Simulation summary

Sc4RuCu2Zn [R-3m], neutral Cu-on-Ru antisite defect, cell size N_atoms = 32 by GGA-PBEsol → density of states within about 0.4 eV of the Fermi level 0.722 states/eV per atom
V2AuS4 [Imm2] by r²SCAN → density of states within about 0.4 eV of the Fermi level 0.599 states/eV per atom
(100)-oriented Sc2ZnAl2 surface [P4/mbm], 9.8 Å thick by HSE12s (remark: doubtful: it includes the strain energy of another functional's geometry) → surface energy 1.6 J/m²
CrSeI [Pmmn], isolated sheet, 2 layers thick by HSEsol → magnetic moment 1.0 μB per atom
TiHf6Zr2 [Amm2] by PET-OMAD-S (machine-learned potential) → bulk modulus 103 GPa
TiSi2C3 [P3m1] by r²SCAN → formation energy -0.3 eV per atom
HfWSi [Pnma], Nb atom occupying a Hf lattice site, 1 out of 8 by r²SCAN → density of states within about 0.4 eV of the Fermi level 0.406 states/eV per atom
Nb2MoCo [Fm-3m] by GGA-PBEsol → volume 15 Å³ per atom
Mg2WRh3 [P4/mmm], neutral W-on-Mg antisite, 24-atom cell, from the pure elements by optPBE-vdW (remark: doubtful: it includes the strain energy of another functional's geometry) → formation energy 0.6 eV
(10-10)-oriented YIrBi surface [P-62m], 19.7 Å thick by HSE → density of states within about 0.2 eV of the Fermi level 0.403 states/eV per atom
geikielite (MgTiO3) [R-3], Bi substituting for Mg, 1 in 8 by r²SCAN → net spin moment of the cell 1 μB, largest spin moment on one atom 0.409 μB
Nb2CrFe3 [R-3m] by GGA-PBEsol → formation energy -0.2 eV per atom
La2Ir3PdAl4 [P-4m2] by r²SCAN+SOC → density of states within about 0.4 eV of the Fermi level 0.598 states/eV per atom
V4AgTe8 [I-4m2], neutral vanadium self-interstitial, 26-atom supercell, referenced to the pure elements by HSE (remark: doubtful: it includes the strain energy of another functional's geometry) → formation energy -1.7 eV
Gd4PdGa12 [Im-3m] by r²SCAN → density of states within about 0.4 eV of the Fermi level 0.242 states/eV per atom, largest spin moment on one atom 6.801 μB
(100)-oriented In2AlPAs2 surface [I-4m2], 4.2 Å thick by SCAN+rVV10 (remark: doubtful: it includes the strain energy of another functional's geometry) → surface energy 0.7 J/m²
(010)-oriented TiRh surface [Cmcm], 9.3 Å thick by HISS → work function 4.3 eV
Ru2Zn11In [C2], well-separated dopants by GGA-PBEsol → density of states within about 0.4 eV of the Fermi level 0.377 states/eV per atom, interaction energy of the pair (negative for attraction) -0.025 eV
HfSn2S3Se3, sheet by rVV10 → calculated widest gap near the Fermi level 0.483 eV, calculated gap between filled and empty levels 0.483 eV
Rb2NaLaF6 [I4/m] by r²SCAN → electron effective mass 0.52 electron masses
(10-11)-oriented Mg3Zr2 surface [R-3m], 11.0 Å thick by r²SCAN → surface energy 1.2 J/m²
ordered In0.75Ga0.25Te0.25Se0.5S0.25 [Pm] by HSE06+D3(BJ) (remark: doubtful: it includes the strain energy of another functional's geometry) → formation energy -0.6 eV per atom
(110)-oriented Zr2AsN surface [P4/mmm], 10.1 Å thick by GGA-PBEsol → density of states within about 0.2 eV of the Fermi level 0.467 states/eV per atom
ordered Hf1.5Zr0.5CTe [P3m1], neutral N interstitial defect, cell size N_atoms = 32 by GGA-PBEsol → density of states within about 0.4 eV of the Fermi level 0.261 states/eV per atom
Co4InO8 [F-43m] by GGA-PBEsol → magnetic moment 0.1 μB per atom
Zr4SnC2Sb [Amm2] by r²SCAN → lattice constant a 14.31 Å, lattice constant b 3.409 Å, lattice constant c 5.926 Å, density 7.229 g/cm³, mean distance to the nearest neighbour 2.508 Å, mean distance from Sb to its 12 nearest neighbours 3.215 Å
Cu2GaAlTe4 [I-4], In substituting for Ga, 1 in 4 by r²SCAN → lattice constant a 6.066 Å, lattice constant c 12.06 Å, mean distance from the doped site to its 4 nearest neighbours 2.793 Å, change in volume per atom 1.345 %
Mg3Y3CuZnAl [P-6], La atom occupying an Y lattice site, 1 out of 9 by r²SCAN → lattice constant a 7.512 Å, lattice constant c 4.220 Å, mean distance from the doped site to its 11 nearest neighbours 3.306 Å, change in volume per atom 1.475 %
Sc3BiTe2, (001) film, about 12 Å thick (on the ordered crystal's own axes) by HSE → calculated band gap 0.0 eV
Cd2Ge2PSb3 [C2] by MS-PBEl → formation energy 0.0 eV per atom
BaLaPd2Ga2 [P-3m1] by r²SCAN → lattice constant a 4.486 Å, lattice constant c 8.618 Å
(001)-oriented FeCoNi surface [Pnma], 11.2 Å thick by HSE → calculated band gap 0.0 eV